V2GeO2, sheet; GGA-PBEsol; work function: 5.38 eV
S₂Se₂SnZr, isolated sheet; GGA-PBEsol; work function: 5.89 eV
MoNbS₃Se, isolated sheet, uniaxial Δa/a0 = +0.75%, with a the shortest lattice vector; GGA-PBE (remark: doubtful); work function: 5.98 eV
C (carbon), isolated sheet, uniaxial strain of +1.5% in the sheet plane, transverse to the shortest primitive vector; HSE (remark: doubtful); work function: 4.33 eV
MgSe₃Si, isolated sheet; r²SCAN+SOC (remark: doubtful); work function: 6.54 eV
FeI₂ (iron(II) iodide), isolated sheet; GGA-PBEsol; work function: 4.87 eV
Se₄SnTi, isolated sheet; r²SCAN; work function: 5.84 eV
TaSe₂ (tantalum diselenide), isolated sheet; GGA-PBE; work function: 4.65 eV
TaWS4, sheet, +4.5% biaxial strain in its plane; GGA-PBEsol; work function: 6.01 eV
ordered Sn₀.₅Ge₀.₅In₂Te₄, isolated sheet; GGA-PBEsol; work function: 5.09 eV
ordered InSbS₀.₅Te₂.₅, isolated sheet; PBEsol+D3(BJ) (remark: doubtful); work function: 5.14 eV
BrNW, isolated sheet; RPBE (remark: doubtful); work function: 5.34 eV
NbS₂ (niobium disulfide), isolated sheet; DFT-LDA; work function: 5.49 eV
TaS2, sheet, +1.5% biaxial strain in its plane; GGA-PBE; work function: 6.02 eV
MoReSe₄, isolated sheet; GGA-PBE; work function: 4.31 eV
MoS₄V, isolated sheet, uniaxial strain of +0.8% in the sheet plane, transverse to the shortest primitive vector; GGA-PBEsol; work function: 5.98 eV